DFT results

CaBiMn2GaO8(100) surface (P2_1/m, #11) by r2SCAN+rVV10 -> E_surf 0.50 J/m^2
Sn3Se(101) surface (Pmm2, #25) by r2SCAN+rVV10 -> E_surf 0.46 J/m^2
Pt8Zn(0001) surface (R-3, #148) by r2SCAN -> E_surf 1.52 J/m^2
TaIr7(100) surface (P4/mmm, #123) by r2SCAN -> E_surf 3.33 J/m^2
TlNi2GeO3(AsO4) (P31c, #159), (0001) surface plane by r2SCAN+U+rVV10 -> E_surf 0.78 J/m^2
BaHfV2O8 (C2/m), (201) surface by r2SCAN -> E_surf 0.59 J/m^2
hafnium disilicide(010) surface (Cmcm, #63) by r2SCAN -> E_surf 0.83 J/m^2
Li4Ca3Si2N6(20-1) surface (C2/m, #12) by r2SCAN -> E_surf 0.78 J/m^2
ScPt5Si (P4/mmm), (112) surface by PBEsol -> E_surf 2.02 J/m^2
InAl4N5(100) surface (Cmc2_1, #36) by r2SCAN -> E_surf 2.12 J/m^2
CaGa4O7 (C2/c), (100) surface by r2SCAN -> E_surf 1.22 J/m^2
ZnGa7Al7PbAs16(22-1) surface (C2, #5) by r2SCAN -> E_surf 0.76 J/m^2
CoCuAl2(110) surface (Cmme, #67), no spin by r2SCAN -> E_surf 1.71 J/m^2
Cu3AsSe2S2(30-1) surface (C2, #5) by r2SCAN -> E_surf 0.31 J/m^2
zinc silicon nitride(111) surface (P-42c, #112) by r2SCAN (remark: may be polar) -> E_surf 2.84 J/m^2
Cu3AuO4(001) surface (P2/m, #10) by r2SCAN -> E_surf 0.26 J/m^2
MoPt2-type WPt2(010) surface by PBEsol -> E_surf 2.72 J/m^2
Ta3Ni2Si(210) surface (Fd-3m, #227), no spin by r2SCAN -> E_surf 2.89 J/m^2
Be5Sb2Te4(010) surface (Pnma, #62) by r2SCAN+rVV10 -> E_surf 0.64 J/m^2
Mg11Zn4TiS16(133) surface (Fmm2, #42) by r2SCAN (remark: perhaps lowered by a distortion) -> E_surf 0.59 J/m^2
Zr3N(11-26) surface (R-3c, #167) by r2SCAN -> E_surf 2.02 J/m^2
HfTa2C2(01-13) surface (P-3m1, #164) by r2SCAN -> E_surf 2.49 J/m^2
Co2HfGe(112) surface (Cmcm, #63) by r2SCAN -> E_surf 2.06 J/m^2
SrCaI4(11-1) surface (P2/c, #13) by r2SCAN+rVV10 (remark: perhaps lowered by a distortion) -> E_surf 0.26 J/m^2